Crystal	Space group	experiment	Theory	Result
alpha-FePO4	-	formation enthalpy -2.189 eV/atom (α, 298 K)	HSE06	heat of formation -2.15 eV atom⁻¹
Rb2K2TiSiF12	R-3m	-	r2SCAN	magnetic moment 0.00 μB per atom
Ga3C	P6/mmm	-	r2SCAN	average volume per atom 16.0 A^3/atom
θ-TaN	P-6m2	TaN (hexagonal, P-62m): density 14.1 g/cm³ (directly measured, not X-ray density), cohesive energy 7.8 eV per atom (atomization enthalpy at 298 K, thermochemical cycle)	r2SCAN	density ρ 15.03 g/cm³; E_hull (compound itself excluded from the hull) 22 meV atom⁻¹; cohesive energy of the solid 7.71 eV atom⁻¹; electronic DOS g(E_F) 0.03 per eV per atom
AgNbS2	P6_3/mmc	-	r²SCAN+rVV10	density ρ 5.83 g/cm³; cohesive energy of the solid 4.97 eV atom⁻¹; electronic DOS g(E_F) 0.097 per eV per atom
SrCoSc2S6	C2/m	-	r2SCAN	density ρ 3.33 g/cm³; E_hull (compound itself excluded from the hull) 78 meV atom⁻¹; cohesive energy of the solid 4.91 eV atom⁻¹; electronic DOS g(E_F) 0.10 per eV per atom
Mo5O14Cl2	Cm	-	r²SCAN+rVV10	G 32 GPa; tensile modulus 75 GPa
SrLaCuN2	P4mm	-	r2SCAN	average volume per atom 17.9 A^3/atom